PBEsol gives the Co₃Al₄(112̄0) surface (R3m, #160) (thickness t = 5.4 Å) an average DOS within approximately ±0.2 eV of the Fermi level of 0.849 states/eV per atom, a near-EF spin polarization of -46.45 % and a max. atomic spin moment ms of 1.560 Bohr magnetons.

r²SCAN gives the Pd₃ZnIn₂(110) surface (P4/mmm, #123) (thickness t = 11.2 Å) (remark: doubtful) an average DOS within approximately ±0.2 eV of the Fermi level of 0.381 states/eV per atom.

HSE06 gives the (110) surface of HfIrCoIn (F-43m) (9.0 Å film) an average DOS within approximately ±0.2 eV of the Fermi level of 0.263 states/eV per atom, a near-EF spin polarization of 41.43 % and a max. atomic spin moment ms of 1.704 Bohr magnetons.

r²SCAN predicts that the (101) surface of SrCa2Zn3 (P4/mmm) (10.5 Å film) has an average DOS within approximately ±0.2 eV of the Fermi level of 0.543 states/eV per atom.